Calculated properties

Compound	Space group	System	Functional	⟨d_NN⟩ [Å]	Extent of the slab's atomic coordinates along the surface normal [Å]	Shortest nearest-neighbor distance [Å]
ordered W₀.₆Mo₀.₄Si₂	Fmmm	(001) face, 11.4 Å thin film	DFT-PBE	2.550	9.178	2.514